First-principles data

Q: What does DFT (r2SCAN) give for ordered YNi2GeSb0.5As0.5 (Amm2)?
A: The speed of sound (longitudinal, polycrystalline) is 4.902 km s⁻¹, the transverse sound velocity v_t of the polycrystalline aggregate is 2.423 km s⁻¹ and the elastic-constant Debye temperature T_D is 316.4 K.

Q: What does hybrid DFT (HSE06) give for Mg4Zn2S4TeSe (Cm)?
A: The speed of sound (longitudinal, polycrystalline) is 5.139 km s⁻¹, the transverse sound velocity v_t of the polycrystalline aggregate is 2.583 km s⁻¹ and the elastic-constant Debye temperature T_D is 299.7 K.

Task: estimate the MACE-MPA-0 (machine-learned potential) result for Hf3InN (Pm-3m).
Answer: speed of sound (longitudinal, polycrystalline) 4.500 km s⁻¹, transverse sound velocity v_t of the polycrystalline aggregate 2.428 km s⁻¹ and elastic-constant Debye temperature T_D 309.8 K

Task: estimate the HSEsol+SOC result for BeZnGe2P2As2 (P1).
Answer: speed of sound (longitudinal, polycrystalline) 5.926 km s⁻¹, transverse sound velocity v_t of the polycrystalline aggregate 3.531 km s⁻¹ and elastic-constant Debye temperature T_D 432.8 K

Q: What does DFT (PBEsol) give for Y6Si3TeS2 (C2/m)?
A: The speed of sound (longitudinal, polycrystalline) is 5.408 km s⁻¹, the transverse sound velocity v_t of the polycrystalline aggregate is 3.087 km s⁻¹ and the elastic-constant Debye temperature T_D is 356.9 K.

Q: What does DFT (PBEsol) give for La10CuAu (I4/mmm)?
A: The speed of sound (longitudinal, polycrystalline) is 2.767 km s⁻¹, the transverse sound velocity v_t of the polycrystalline aggregate is 1.604 km s⁻¹ and the elastic-constant Debye temperature T_D is 169.7 K.

Q: What does hybrid DFT (HSE06) give for Zr3Ti3AgIn (R3)?
A: The speed of sound (longitudinal, polycrystalline) is 5.291 km s⁻¹, the transverse sound velocity v_t of the polycrystalline aggregate is 3.004 km s⁻¹ and the elastic-constant Debye temperature T_D is 368.6 K.

Q: What does DFT (PBEsol) give for ordered KTlSe0.5S1.5 (Fmm2)?
A: The speed of sound (longitudinal, polycrystalline) is 2.780 km s⁻¹, the transverse sound velocity v_t of the polycrystalline aggregate is 1.564 km s⁻¹ and the elastic-constant Debye temperature T_D is 174.2 K.

Task: estimate the DFT (PBEsol) result for ordered In0.8Al0.2P0.8As0.2 (Imm2).
Answer: speed of sound (longitudinal, polycrystalline) 4.942 km s⁻¹, transverse sound velocity v_t of the polycrystalline aggregate 2.680 km s⁻¹ and elastic-constant Debye temperature T_D 305.3 K

Task: estimate the DFT (PBEsol) result for In3Ga3Sb2P4 (Cm).
Answer: speed of sound (longitudinal, polycrystalline) 4.565 km s⁻¹, transverse sound velocity v_t of the polycrystalline aggregate 2.543 km s⁻¹ and elastic-constant Debye temperature T_D 287.6 K

Task: estimate the MACE-MPA-0 (machine-learned potential) result for K2TaBiO6 (Fm-3m).
Answer: speed of sound (longitudinal, polycrystalline) 6.006 km s⁻¹, transverse sound velocity v_t of the polycrystalline aggregate 3.631 km s⁻¹ and elastic-constant Debye temperature T_D 491.9 K

Task: estimate the DFT (PBEsol) result for Ti4RuIrSi4 (C2/m).
Answer: speed of sound (longitudinal, polycrystalline) 6.816 km s⁻¹, transverse sound velocity v_t of the polycrystalline aggregate 3.776 km s⁻¹ and elastic-constant Debye temperature T_D 513.5 K